1. WMo2VS8 [P-6m2], neutral vacancy on the S sublattice (v_S) (site 4 of 4), 36-atom cell: PBEsol+DMFT largest lasting moment of a d shell in the paramagnet 0.626 μB, largest instantaneous moment of a d shell 1.859 μB